Calculated properties

With TM, we obtain for Hf2Ti2Al3 (No. 65) a calculated band gap of 0.0 eV.

With B3PW91, we obtain for SiTeS (No. 5) a calculated band gap of 2.2 eV.

Calculations on a (100)-oriented surface of Hf2PdSi2 (No. 71) (7.6 Å film) with HSE06 yield a calculated band gap of 0.0 eV.

Calculations on a (100)-oriented surface of Sc2Cu2In (No. 127) (3.6 Å film) with r²SCAN yield a calculated band gap of 0.0 eV.